Simulation summary

At the DFT-LDA level, the (100) surface of GaAlN2 (space group Pca21) (5.4 Å film) shows an electron affinity χ of 3.69 eV.
According to r2SCAN meta-GGA, CuGa₂Te₄ (space group P4̄2m) has an electronic DOS in a window of about ±0.4 eV centered on the Fermi energy of 0.459 states/eV per atom.
At the DFT (PBEsol) level, Ga on the Co site (GaCo) (next to 4 Co, 4 Pd and 4 Pt) in Co₄Pt₃Pd (space group P4/mmm) (12.5% Ga-doped) shows a lattice parameter along the a axis of 2.670 Å, a unit-cell edge length c of 14.65 Å, an average of the 12 shortest interatomic distances from the doping site of 2.660 Å and a relative change in volume per atom of 1.303 %.
According to AM05, the (110) Ta₂Ru surface (space group P4/mmm) (9.0 Å slab) has an electronic DOS in a window of about ±0.2 eV centered on the Fermi energy of 0.936 states/eV per atom.
At the r2SCAN meta-GGA level, Ba₂H₂Br₃Cl (space group Pm) (remark: doubtful) shows a hole effective mass (harmonic mean over directions) of 1.145 m0.
At the r2SCAN50 level, Sb on the As site (SbAs) (site 3 of 3) in TeAs₂ (space group P3̄m1) (substitution level 1/42) (remark: doubtful) shows a calculated maximum bandgap in the neighbourhood of the Fermi energy of 1.289 eV and a calculated occupied-unoccupied gap of 1.289 eV.
According to DFT-LDA, a neutral Cd interstitial in CdHgZn6Te8 (space group Cm) (32-atom cell, from the pure elements) (remark: doubtful: it includes the strain energy of another functional's geometry) has a defect formation energy of 0.52 eV.
At the DFT (PBEsol) level, As on the Sn site (AsSn) (next to 2 Ge and 2 Sn) in ordered Si₀.₅Ge₀.₂₅Sn₀.₂₅ (space group Pmm2) (substitution level 1/8) shows an electronic DOS in a window of about ±0.4 eV centered on the Fermi energy of 0.174 states/eV per atom.
According to HSE06 hybrid DFT, MgZnS2 (space group P3m1) has a lattice parameter along the a axis of 3.924 Å, a unit-cell edge length c of 6.389 Å, a ρ_calc of 2.997 g/cm³, an average nearest-neighbor distance ⟨dNN⟩ of 2.375 Å and a minimum distance between any two atoms of 2.351 Å.
At the MS-B86bl level, Ti3Zn3N (space group Fd-3m) shows an electronic DOS in a window of about ±0.4 eV centered on the Fermi energy of 0.693 states/eV per atom.
At the HISS level, the (0001) Mg₃YCu₃ surface (space group P6₃/m) (4.4 Å slab) shows an electron work function of 3.95 eV.
According to rev-vdW-DF2, Hf₄Al₃ (space group Cmmm) has an electronic DOS in a window of about ±0.4 eV centered on the Fermi energy of 0.506 states/eV per atom.